Computed values

Formula	Case	Theory	Ti-C bond length (bond that breaks during the reaction) [Å]	Mayer bond index of the Ti-C bond that the reaction cleaves	H-O bond length (bond that breaks during the reaction) [Å]	Mayer bond index of the H-O bond that the reaction cleaves	d(Ti–O) for the bond formed by the reaction [Å]	Ti-O MBO (bond formed on reaction)
the reactant complex of the gas-phase protolysis Ti(CH3)Cl3 + CH3CH(CH3)OH → Ti(CH3CH(CH3)O)Cl3 + CH4	singlet	ωB97X-D3(BJ)	2.04	1.18	0.97	0.93	2.18	0.30